Simulation summary

Task: estimate the r2SCAN meta-GGA result for Ti_Si in β-silicon nitride (net spin 1 μB at charge -1 and 2 μB at charge -2) (remark: this method missed its lab check).
Answer: transition level above valence band (-1/-2) 4.73 eV and transition level below conduction band (-1/-2) 0.26 eV

Task: estimate the r2SCAN ΔSCF on r2SCAN+rVV10 geometries result for a surface Ru atom (bonded to 9 Ru, and to O and C of the adsorbate; 1.2 Å below the adsorbate-free surface's top heavy atom; one of 2 alike) beside reacted RuCpEt(CO)2 (split into C7H5O2Ru (on Ru) and C2H5 (on Ru)) on O(2×2)/Ru(0001) surface with hcp-site O at 1/4 ML coverage (coverage 0.99 per nm²) (remark: its lab check passed, but had no case like this; other products may be lower).
Answer: core-level Ru 3d5/2 binding energy (from the Fermi level, calibrated to one measured line) 279.78 eV, core-level Ru 3d5/2 binding-energy shift (relative to the substrate's own line) -0.21 eV, initial-state part of the Ru 3d5/2 shift (relative to the substrate's own line) -0.19 eV and final-state (screening) part of the Ru 3d5/2 shift (relative to the substrate's own line) -0.02 eV

Task: estimate the r2SCAN+rVV10 result for wurtzite AlN with Hf on 4.17% of the cation sites and C on 4.17% of the anion sites (stress-free, one quasi-random Al46Hf2C2N46 cell).
Answer: effective coordination number of Al 4.0, mean bond length of Al 1.897 Å, effective coordination number of Hf 4.1, mean bond length of Hf 2.070 Å, effective coordination number of N 4.0 and mean bond length of N 1.899 Å

Q: What does r2SCAN+rVV10 give for the reaction aniline → NHPh* + H* (by N-H scission, on the surface's metal atoms) on tungsten (110) surface with an ordered (2×1) oxygen adlayer in three-fold hollows at half-monolayer coverage (1.13 nm² cell)?
A: The N-H distance at the transition state (a bond that the reaction breaks) is 1.37 Å and the lower bound on the transition state's imaginary frequency is 1395 cm-1.

Q: What does LAK ΔSCF on r2SCAN geometries give for an added O atom (bonded to 4 Ta at 2.02 to 2.05 Å; 3.3 Å into the electrode from the electrode's outer plane) at interstitial O (3.3 Å into the electrode from the electrode's outer plane) in a stack of TaN(001)/a-Al₂O₃/TaN(001) (+4.8 O/nm²) (remark: atoms' shifts narrowly missed their lab check; one small model of the interface; the stack has a lower, rebuilt form; includes a wider rearrangement of the stack; the shift's zero is unsure by a few tenths of an eV; includes this model's interface dipole)?
A: The core-level O 1s binding-energy shift (relative to the mean line 3 to 5.5 Å from the metal in the amorphous Al2O3 without the defect) is -0.96 eV.

Task: estimate the r2SCAN meta-GGA result for Pt_Si in tantalum disilicide [P6₂22].
Answer: relaxation volume (243-site supercell) 6.1 Å³, distance from the defect atom to the nearest Si atom 2.52 Å and Bader charge of the Pt defect atom -1.39 e

Task: estimate the HSE06 on r2SCAN+rVV10 geometries result for m-ZrO₂ (space group P21/c) with uncompensated oxygen vacancies at 1.56% of oxygen sites (clamped to the polar phase's (111) plane at +2% biaxial strain, in its own lowest orientation, Zr32O63 cell) (remark: not checked against measurements).
Answer: calculated band gap (counting any defect levels) 2.4 eV

Q: What does transition-state theory on rev-vdW-DF2//r2SCAN+rVV10 give for bis(ethylcyclopentadienyl)ruthenium adsorbed on a full inhibitor layer of HCOOH (bound by HCOOH → CHO2* + ½ H2; 5.6 per nm²), less one molecule per cell, on clean TiN(100) surface (1.78 nm² cell, gas at 10 Pa) (remark: not checked against measurements; with estimated vibrations)?
A: The log10 of the equilibrium fractional coverage by the intact molecule, ignoring reactions (250 °C) is -7.8.

Task: estimate the PBEsol on HSE06 geometries result for C_O in rutile tin dioxide (charge -1, spin 1/2, about C2v symmetry, nucleus: Sn with 6 O at 1.99 to 2.08 Å, 4.72 Å from the atom with the most spin) (remark: the isotropic part lacks core polarization).
Answer: isotropic ¹¹⁹Sn hyperfine coupling a 52.8 MHz and axial ¹¹⁹Sn hyperfine coupling b (A∥ = a + 2b) 0.67 MHz

Task: estimate the r2SCAN meta-GGA result for Sr-doped, O-deficient tetragonal ZrO₂ (P42/nmc) with Sr on 3.12% of cation sites and compensating vacancies on 1.56% of O sites (clamped to the polar phase's (001) plane at -2% biaxial strain, in its own lowest orientation, one quasi-random Zr31SrO63 cell) (remark: the same calculation in r2SCAN+rVV10 missed its lab check).
Answer: energy relative to the polar Pca21 film 18.1 meV per formula unit

Task: estimate the ωB97X-D3(BJ) result for gaseous Mo(CH3O)(OH)Cl2.
Answer: dipole moment 2.78 D

Task: estimate the r2SCAN+rVV10 result for a shorted capacitor of tetragonal (P4mm) PbTiO3 (001) between SrO-ended SrNbO3(001) electrodes (17 cation planes thick, ending in TiO2, cubic perovskite SrNbO3 strained to fit the film, abrupt single-domain model, at the interface that the polarization points away from) (remark: not checked against measurements).
Answer: areal density of contacts from the film's Ti to the electrode's O 6.6 per nm², shortest length of contacts from the film's Ti to the electrode's O 2.46 Å, mean length of contacts from the film's Ti to the electrode's O 2.46 Å, areal density of contacts from the film's O to the electrode's Sr 26.6 per nm², shortest length of contacts from the film's O to the electrode's Sr 2.50 Å and mean length of contacts from the film's O to the electrode's Sr 2.50 Å

Q: What does rev-vdW-DF2//r2SCAN+rVV10 give for the etch step (*Ge)2(*GeCl)GeCl + H(g) → (*Ge)(*GeCl)GeHCl + *Ge• (H• breaking the Ge-Ge back bond) on (2×1) Ge(100) with Cl on every dimer atom, one each (1.28 nm² cell) (remark: not checked against measurements; its electronic state is in doubt)?
A: The reaction energy (from the separated reactants to the product) is -1.20 eV.

Task: estimate the HISS result for an N dangling bond (backed by two Si) near the interface of Si₃N₄ on the polar faces of Al₀.₂₅Ga₀.₇₅N (3.3 Å into the amorphous Si3N4 from interface 2, the N face, (000-1), of Al0.25Ga0.75N against Si3N4, total charge 0, reaction: N• + H2 → N-H + H) (remark: one path at one site in one model; the released atom ends up bonded, not free; an end point may not be fully relaxed; the reactants have a lower arrangement; not checked against measurements).
Answer: energy of the initial state relative to the neutral dangling bond alone and H2 in the gas 0.49 eV

Task: estimate the transition-state theory on r2SCAN-D4//PBE0-D3(BJ) result for the gas-phase reaction ZnH(OiPr) → Zn + iPrOH (remark: not checked against measurements).
Answer: log10 of the high-pressure rate constant in s⁻¹ (200 °C) -13.7, log10 of the high-pressure rate constant in s⁻¹ (300 °C) -8.8 and log10 of the high-pressure rate constant in s⁻¹ (400 °C) -5.4

Q: What does r2SCAN+rVV10 give for a surface Si atom (bonded to 3 Co and 3 Si, and to Cl of the adsorbate; level with the adsorbate-free surface's top heavy atom) beside reacted SiHCl3 (split into Cl2Si (on Co and Si), H (on Si) and Cl (on Co and Si)) on bare CoSi2(111), ending in a Si-Co-Si trilayer (coverage 0.91 per nm²) (remark: other products may be lower)?
A: The shortest bond length Si-Co is 2.21 Å, the longest bond length Si-Co is 2.31 Å, the shortest bond length Si-Si is 2.57 Å, the longest bond length Si-Si is 2.60 Å and the bond length Si-Cl (to the adsorbate) is 2.19 Å.